DFT results

monoclinic CuBiO2 (space group C2/m) was studied in HSE06 hybrid DFT, where its theoretical bandgap equals 2.29 eV. Within PET-OMAD-S (machine-learned potential), trigonal GaAl2N3 (space group P-3m1) (+2.4% shear strain between [0001] and [1-100]) is found to have a ΔE vs. the undeformed cell of 2.279 meV per atom and a tangential stress of 3.549 GPa. tetragonal BaSr3Ni4Si4 (space group I4mm) (+2.25% biaxial strain in the (100) plane) was studied in r2SCAN meta-GGA (remark: without LO-TO splitting), where its highest optical phonon frequency at Γ equals 353 1/cm. monoclinic InGaAl2N3Sb (space group Pm) was studied in WC, where its average DOS within approximately ±0.2 eV of the Fermi level equals 0.196 states/eV per atom. orthorhombic Cu2GeS2Te (space group Imm2) (-2% uniaxial strain along [010]) was studied in HSE12s, where its theoretical lowest direct band-gap energy E_dir equals 1.516 eV. orthorhombic CdPbSnS3 (space group Pmn21) was studied in r2SCAN meta-GGA, where its longitudinal acoustic velocity (polycrystalline average) equals 3.347 km/s, its transverse elastic wave velocity in the polycrystal equals 1.829 km/s and its Θ_D (elastic) equals 209.9 K. Pb3S2Te (space group P-3m1) was studied in DFT (PBEsol), where its cell volume per atom equals 28.1 A^3/atom. magnetite (iron(II,III) oxide) (space group Fd-3m) (-3% uniaxial strain along [001]) was studied in DFT (PBEsol) (remark: doubtful), where its lowest zone-center optical phonon frequency (negative if imaginary) equals 168.2 1/cm. Experiment gives unstrained Ag (Fm-3m) a plasma energy of 8.88 eV (Drude fit to reflectance). Within v2-sregTM, 3C-silver (+1.5% biaxial strain in the (110) plane) is found to have an average DOS within approximately ±0.2 eV of the Fermi level of 0.273 states/eV per atom, a Fermi velocity averaged over the Fermi surface of 13.93 10⁵ m/s, a free-carrier plasma energy averaged over all directions of 9.018 eV and a ρ × λ (directional average) of 8.618 10⁻¹⁶ Ω m². Within AM05, tetragonal Mn4Al3GaGe4 (space group I4mm) is found to have a cell volume per atom of 14.4 A^3/atom. Within r2SCAN meta-GGA, tetragonal HfV2N (space group P4/nmm) (on the lattice of TiV2N) (remark: without LO-TO splitting) is found to have a highest optical phonon frequency at Γ of 644 1/cm. hexagonal indium monosulfide (space group P-6m2) was studied in rVV10, where its lowest zone-center optical phonon frequency (negative if imaginary) equals 22.44 1/cm, its directionally averaged lattice thermal conductivity κ_L at room temperature equals 8.987 W/(m·K), its κ_lat ⊥ c at room temperature equals 12.61 W/(m·K) and its average κ_L at room temperature (isotopically pure) equals 9.052 W/(m·K). rhombohedral Ga2AlBAs4 (space group R3m) was studied in r2SCAN meta-GGA (remark: doubtful), where its κ_ph ∥ c at room temperature equals 17.38 W/(m·K). powellite (calcium molybdate) (-0.5% biaxial strain in the (110) plane) was studied in HSE06 hybrid DFT, where its lowest zone-center optical phonon frequency (negative if imaginary) equals 115.3 1/cm. Within HSE06 hybrid DFT, tetragonal Zr4CuPdAs6 (space group I-42m) is found to have a formation energy from the elements of -0.91 eV/atom. half-Heusler ZrPdGe (space group F-43m) was studied in PET-OMat-S (machine-learned potential) (remark: without LO-TO splitting), where its highest optical phonon frequency at Γ equals 206 1/cm. MnZn2CoSe4 (space group P-42m) was studied in DFT (PBEsol) (remark: doubtful; without LO-TO splitting), where its highest optical phonon frequency at Γ equals 278 1/cm. Within DFT (PBEsol), rhombohedral MgGaAlO4 (space group R3m) is found to have a formation energy from the elements of -2.53 eV/atom. trigonal Rb2AgRhH6 (space group P-3m1) (-1.5% biaxial strain in the (0001) plane) was studied in r2SCAN+D3(BJ)-ATM, where its theoretical bandgap equals 2.68 eV. BaPdSi3 (space group I4mm) was studied in DFT (PBEsol), where its phonon-induced electrical resistivity parallel to the basal plane at room temperature equals 17.35 uOhm cm, its ρ_c (phonon-limited, 300 K) equals 36.52 uOhm cm, its electron-phonon mass enhancement parameter λ equals 0.468 and its electronic MFP λ_e (T = 300 K) equals 7.767 nm. tetragonal Ba2Ca2P2O (space group I4/mmm) was studied in r2SCAN meta-GGA, where its formation energy from the elements equals -1.91 eV/atom. Within r2SCAN meta-GGA, Mg2NiCu (space group P4/mmm) is found to have an average DOS within approximately ±0.2 eV of the Fermi level of 0.443 states/eV per atom, a Fermi velocity averaged over the Fermi surface of 6.410 10⁵ m/s, a free-carrier plasma energy averaged over all directions of 6.864 eV, an intraband plasma energy for polarisation parallel to the basal plane of 6.750 eV, an ω_p ∥ c of 7.086 eV and a ρ × λ (directional average) of 8.323 10⁻¹⁶ Ω m². Within r2SCAN meta-GGA, Na2AlInH8 (space group Amm2) is found to have a formation energy from the elements of -0.11 eV/atom. tetragonal indium monoxide (space group I4/mmm) was studied in HSE06 hybrid DFT (remark: doubtful: it includes the strain energy of another functional's geometry), where its formation energy from the elements equals -1.41 eV/atom. CrAg3Te4 (space group P-43m) was studied in BLYP, where its magnetization M equals 0.15 μ_B/atom. Within r2SCAN meta-GGA, monoclinic Mg4ZnCdO6 (space group C2/m) is found to have a volumetric mass density of 5.099 g cm⁻³, an average nearest-neighbor distance of 2.075 Å, a cell length a of 5.274 Å, a length of lattice vector b of 9.211 Å, a c-axis lattice parameter of 5.269 Å and a ∠(a, c) of the conventional cell of 109.2 °. monoclinic SbGa3Se4S2 (space group Cm) was studied in optB86b-vdW (remark: doubtful: it includes the strain energy of another functional's geometry), where its formation energy from the elements equals -0.47 eV/atom. Within DFT (PBEsol), orthorhombic BaCdF4 (space group Cmc21) (on the lattice of BaMgF4) is found to have a theoretical bandgap of 4.25 eV. Within PET-OMat-S (machine-learned potential), rhombohedral Ti3Te2Se (space group R32) is found to have a formation energy from the elements of -0.75 eV/atom. half-Heusler TiIrAs (space group F-43m) was studied in r2SCAN meta-GGA (remark: without LO-TO splitting), where its highest optical phonon frequency at Γ equals 259 1/cm. Within PET-OMAD-S+D3(BJ) (machine-learned potential), rhombohedral BiTlSe3 (space group R3m) (on the lattice of BiInSe3) is found to have a lowest zone-center optical phonon frequency (negative if imaginary) of 42.12 1/cm. trigonal Ag2AsGaO4 (space group P-3m1) was studied in r2SCAN meta-GGA (remark: without LO-TO splitting), where its highest optical phonon frequency at Γ equals 664 1/cm.